RPBE ΔSCF on r2SCAN+rVV10 geometries gives a surface Co atom (bonded to 9 Co, and to Cl and Mo of the adsorbate; 0.3 Å above the adsorbate-free surface's top heavy atom) beside the adsorbed product of the step MoO2Cl* → MoO2* + Cl* (earlier: MoO2Cl2 dissociates at its bond to Cl) on bare Co(0001) (coverage 1.19 per nm²) (remark: its lab check passed, but had no case like this; its calibration, in a metal, may not carry over; the product may have lower forms; about the mean of a spin-split line) an EB(Co 2p3/2) (EF = 0, calibrated to one experimental line) of 778.10 eV. RPBE ΔSCF on r2SCAN+rVV10 geometries predicts that a surface Co atom (bonded to 7 Si, and to I of the adsorbate; 0.5 Å below the adsorbate-free surface's top heavy atom; one of 2 alike) beside reacted SiH2I2 (split into SiH2 (on Co and Si) and 2 × I (on Co and Si)) on (111)-oriented CoSi2 with a bare surface ending in the atomic planes Si, Co, Si (coverage 0.91 per nm²) (remark: its lab check passed, but had no case like this; its calibration, in a metal, may not carry over; other products may be lower) has an EB(Co 2p3/2) (EF = 0, calibrated to one experimental line) of 778.42 eV.